First-principles data

When Sr₂CaTi₃O₉ in P4/mmm (at 3 GPa) is calculated with AM05, the me* is 0.52 m₀. We ran DFT-PBEsol on HfZrO4 in P21/m (+1.6% biaxial strain in the (001) plane) and found that its me* is 0.86 m₀. When ordered ZnTe₀.₂₅Se₀.₂₅S₀.₅ in Cm is calculated with MS2, the me* is 0.16 m₀. We ran DFT-PBE on SnSi3O8 in C2 and found that its me* is 0.79 m₀. When ordered Si₀.₅Ge₀.₅ in Imm2 (+0.8% uniaxial strain along [100]) is calculated with DFT-PBEsol (remark: doubtful: the gap is so narrow that the bands may be inverted), the me* is 0.27 m₀. We ran DFT-PBEsol on cubic hafnium(IV) oxide in Fm3̄m and found that its me* is 0.76 m₀. We ran RPBE+D3 on ordered ZnS₀.₅Te₀.₅ in P3m1 and found that its me* is 0.13 m₀. When Zn₃S₂Se in P3m1 is calculated with DFT (r2SCAN), the me* is 0.18 m₀. We ran DFT (r2SCAN) on a 2D form of ZnH₂O₂ and found that its me* is 0.56 m₀. We ran LAK on HfSnSi₂O₈ in I4̄m2 and found that its me* is 0.45 m₀. When KInP₂S₇ in C2 (-1.5% biaxial strain in the (001) plane) is calculated with DFT (LDA), the me* is 1.16 m₀. We ran DFT-PBEsol on AgCrS₂ (silver chromium disulfide) in R3m (-1.5% biaxial strain in the (0001) plane) and found that its me* is 0.60 m₀. We ran LDA (VWN) on a 2D form of Pb₃GeSSe₂Te (+1.5% uniaxial strain along a shortest lattice vector) and found that its me* is 0.13 m₀. When ordered In₀.₇₅Ga₀.₂₅Te₀.₅Se₀.₅ in P3m1 (-2.4% biaxial strain in the (0001) plane) is calculated with PBE+D3(BJ) (remark: doubtful: the gap is so narrow that the bands may be inverted), the me* is 0.06 m₀. When Sc₃InAl₂N₆ in Cm (+0.75% biaxial strain in the (001) plane) is calculated with DFT-PBE, the me* is 0.50 m₀. When Li₂Co₃TaO₈ in R3̄m (+1% uniaxial strain along [0001]) is calculated with DFT-PBEsol, the me* is 1.56 m₀. When Al₂GaAs₃ in I4̄m2 (+2% biaxial strain in the (110) plane) is calculated with DFT (LDA) (remark: doubtful), the me* is 0.08 m₀. When GeSi₅C₆ in P3m1 is calculated with DFT-PBEsol, the me* is 0.46 m₀. When SnMgO₂ in P4mm is calculated with r²SCAN+rVV10, the me* is 0.50 m₀. When B1 calcium monosulfide (-1.5% biaxial strain in the (001) plane) is calculated with DFT (r2SCAN) (remark: doubtful), the me* is 0.42 m₀. We ran DFT (r2SCAN) on wurtz-stannite MgCu₂SiSe₄ (-4.5% uniaxial strain along [100]) and found that its me* is 0.17 m₀. When ordered Ge₀.₅Si₀.₅O₂ in P6₃ is calculated with DFT-PBEsol, the me* is 0.55 m₀. When LuAl₃O₆ in R3 is calculated with DFT-PBEsol, the me* is 0.39 m₀. When ordered Ba₀.₅Ca₀.₅Hf₀.₅Zr₀.₅O₃ in Pmmm is calculated with DFT (r2SCAN), the me* is 0.50 m₀. When cubic potassium zinc trifluoride is calculated with DFT-PBE, the me* is 0.44 m₀. When ordered InTe₀.₁₂₅S₀.₁₂₅Se₀.₇₅ in R3m is calculated with PBE+D3(BJ), the me* is 0.08 m₀. When Li₂ScSbS₄ in C2/m is calculated with DFT (r2SCAN), the me* is 0.87 m₀. When Ga₅AlN₆ in R3 (-2.4% biaxial strain in the (0001) plane, other dimensions held) is calculated with DFT-PBEsol, the me* is 0.22 m₀. When Sn₃N₄ (tritin tetranitride) in I4̄3d is calculated with DFT-PBE, the me* is 0.14 m₀. When Cu₂S (dicopper sulfide) in P4₃2₁2 (+1% uniaxial strain along [110], other dimensions held) is calculated with DFT (r2SCAN), the me* is 0.28 m₀. We ran DFT-PBE on Ag₂PbAsI in P3m1 and found that its me* is 0.14 m₀. We ran rev-vdW-DF2 on h-boron nitride in P6₃/mmc (+2% uniaxial strain along [0001]) and found that its me* is 0.55 m₀.